Computed values

RuLaSi [P4/nmm] was studied in DFT-PBEsol, where its electronic DOS in a window of about ±0.4 eV centered on the Fermi energy equals 0.690 states/eV per atom and its ω_max(Γ) of the simulation cell equals 359.1 cm⁻¹.